{"formula": "OH-terminated amorphous InGaZnO4 (6.9 OH nm⁻²)", "case": "N atom (bonded to 2 C and Ti; accepting an H bond from O; one of 3 alike) of intact adsorbed Ti(NMe2)4, 0.86 nm⁻² coverage", "xc": "r2SCAN ΔSCF on r2SCAN+rVV10 geometries", "remark": "not checked against measurements; one small patch, and a learned potential made the glass; the surface is metastable, as it has a lower form", "core-level N 1s binding-energy shift (relative to N bonded to 2 C and Ti in gaseous Ti(NMe2)4) [eV]": -0.35, "initial-state part of the N 1s shift (relative to N bonded to 2 C and Ti in gaseous Ti(NMe2)4) [eV]": 0.68, "final-state (screening) part of the N 1s shift (relative to N bonded to 2 C and Ti in gaseous Ti(NMe2)4) [eV]": -1.03}
{"formula": "gas-phase dissociation BH3(NHMe2)⁺ → BH2(NHMe2)⁺ + H", "xc": "ωB97M-V//ωB97X-D3(BJ)", "remark": "not checked against measurements", "dissociation energy at 0 K [eV]": 0.71}
{"formula": "gas-phase reaction ZnMe(NEtMe) → ZnMe(NHMe) + C2H4", "xc": "ωB97M-V//PBE0-D3(BJ)", "remark": "not checked against measurements", "reaction enthalpy at 298 K [kJ/mol]": 81.8, "Gibbs energy of reaction at 298 K and 1 bar [kJ/mol]": 31, "Gibbs energy of reaction at 500 K and 1 bar [kJ/mol]": -5, "Gibbs energy of reaction at 700 K and 1 bar [kJ/mol]": -39}
{"formula": "gas-phase reaction In(NH2)(NMe2)2 → In(NH2)(NMe2) + NMe2", "xc": "CCSD(T)//PBE0-D3(BJ)", "remark": "not checked against measurements", "bond dissociation enthalpy at 298 K [kJ/mol]": 239.7}
{"formula": "vapor-phase oxidative addition (OA) step Co(CO)3 + SiH2Cl2 → CoH(SiHCl2)(CO)3", "xc": "collision-limit rate theory on PW6B95-D3(BJ)//ωB97X-D3(BJ)", "remark": "the same calculation in ωB97M-V missed its lab check on rates; no saddle was found, and the real rate may be far lower; may be far slower at low pressure; a second search found a slower path, over a saddle; the bond is only partly broken in the product", "log10 of an upper bound on the rate constant in cm³ molecule⁻¹ s⁻¹ (100 °C, high-pressure limit)": -9.5, "log10 of an upper bound on the rate constant in cm³ molecule⁻¹ s⁻¹ (200 °C, high-pressure limit)": -9.6, "log10 of an upper bound on the rate constant in cm³ molecule⁻¹ s⁻¹ (300 °C, high-pressure limit)": -9.9, "log10 of an upper bound on the rate constant in cm³ molecule⁻¹ s⁻¹ (400 °C, high-pressure limit)": -10.4}
{"formula": "NH3-mediated Ge–O cleavage of Ge(OH)3-OSiH3 in water (cluster model for the oxide of SiGe)", "case": "3 added explicit waters, c(etchant) = 1 mol/L, along the associative path", "xc": "ωB97M-V/C-PCM//B3LYP-D4", "remark": "this method missed its lab check; the change with temperature is unreliable", "log10 of the Eyring rate per bond in s⁻¹ (80 °C, 1 mol/L of etchant)": 1.4}
{"formula": "cubic C", "sg": "Fd-3m", "case": "Au substitutional, most stable configuration of each charge state", "xc": "DD-r2SCAN", "relaxation volume (charge 0) [Å³]": 15.5, "slope of the formation energy with tensile biaxial strain in the (001) plane (charge 0) [meV/%]": -810, "slope of the formation energy with tensile strain under uniaxial stress along [110] (charge 0) [meV/%]": -401}
{"formula": "gas-phase dissociation SnEt3⁻ → SnEt2⁻ + C2H5", "xc": "ωB97M-V//ωB97X-D3(BJ)", "remark": "not checked against measurements", "dissociation energy at 0 K [eV]": 2.34}
{"formula": "the reaction C2H4* → CH2CH* + H* on Rh(111) precovered with 6.0 CH3C per nm²", "case": "1.01 nm² cell", "xc": "rev-vdW-DF2", "remark": "this method missed its lab check on clean surfaces' barriers", "activation barrier from the adsorbed reactant [eV]": 0.60, "reverse activation barrier from the separately adsorbed products [eV]": 0.70, "energy of the transition state less that on the clean surface, both relative to the gas [eV]": 0.49}
{"formula": "gas-phase dissociation MoO(Me-amd)2⁻ → Mo(Me-amd)2⁻ (rearranged) + O", "case": "Me-amd: N,N'-dimethylacetamidinato", "xc": "ωB97M-V//ωB97X-D3(BJ)", "remark": "not checked against measurements; the ion is at best metastable; a dipole-bound anion wouldn't show in this basis", "dissociation energy at 0 K [eV]": 7.10}
{"formula": "F-modified Si(100) (13.5 F nm⁻² added to the bare p(2×2) buckled-dimer reconstruction)", "case": "one impact of a neutral 25 eV Ar atom, projectile launched perpendicular to the surface, aimed to miss fluorine at height 1.0 Å by 0.72 Å and silicon at depth 0.2 Å by 1.81 Å, 0 K substrate, negative depths lie above the highest host atom", "xc": "r2SCAN molecular dynamics", "remark": "one trajectory, not a mean", "kinetic energy of the projectile (at 41 fs) [eV]": 6.13, "kinetic energy of the projectile (at 55.1 fs) [eV]": 2.49, "kinetic energy of the projectile (at 105 fs) [eV]": 1.25, "kinetic energy of the projectile (at 158.2 fs) [eV]": 1.12, "kinetic energy of the projectile (at 185.2 fs) [eV]": 1.18, "kinetic energy of the projectile (at 238.8 fs) [eV]": 1.21}
{"formula": "monoclinic (P21/c) Hf0.5Zr0.5O2 with Ti on 6.25% of the cation sites", "case": "clamped to the polar phase's (111) plane at +1% biaxial strain, in its own lowest orientation, one quasi-random Hf15Zr15Ti2O64 cell", "xc": "r2SCAN+rVV10", "effective coordination number of O": 3.4, "mean bond length of O [Å]": 2.114}